Within HSE06, silver aluminate (space group P63/mmc) (remark: doubtful: it includes the strain energy of another functional's geometry) is found to have an E_f of -2.07 eV per atom. TaW4 (space group R-3m) ((11-20)-plane biaxial strain: -1%) was studied in r2SCAN+SOC, where its V/N equals 16.1 Å3/atom. GeSi5C6 (space group P3m1) was studied in r2SCAN+D3(BJ), where its V/N equals 10.5 Å3/atom. Within AM05, Ti4AuGaC2 (space group P-6m2) (remark: doubtful: the average over energy may be far from the value at the Fermi level itself, and can even change the other way) is found to have a density of electronic states g(E) within roughly 0.2 eV on either side of the Fermi level of 0.629 states/eV per atom. FePtCoNi5 (space group P4/mmm) was studied in HSE06, where its V/N equals 11.8 Å3/atom. YZrIn4 (space group F-43m) was studied in PBEsol (remark: without LO-TO splitting), where its highest phonon wavenumber at q = 0 (without LO–TO splitting) equals 245 cm⁻¹. NaAuI2 (space group P63/mmc) was studied in PET-OMAD-S (machine-learned potential), where its E_f equals -0.62 eV per atom. LaHgBiO (space group P4/nmm) was studied in LDA, where its min. optical phonon freq. at Γ (imag. as negative) equals 36.25 cm⁻¹. Au7Cu (space group Fm-3m) was studied in LAK (remark: doubtful: it includes the strain energy of another functional's geometry), where its E_f equals 0.06 eV per atom. Within r2SCAN, Mg2CdO3 (space group C2/c) is found to have a mass per unit volume of 5.417 g cm⁻³, a mean nearest-neighbor separation of 2.112 Å, a length of lattice vector a of 5.418 Å, a cell parameter along the b axis of 9.358 Å, a c-axis length of 5.366 Å and a conventional-cell β of 109.6 degrees. BaCdS2O8 (space group R-3) (fixed BaMgS2O8 cell) was studied in PBEsol (remark: without LO-TO splitting), where its highest phonon wavenumber at q = 0 (without LO–TO splitting) equals 1151 cm⁻¹. Te3SeO8 (space group C2) was studied in r2SCAN (remark: without LO-TO splitting), where its highest phonon wavenumber at q = 0 (without LO–TO splitting) equals 816 cm⁻¹.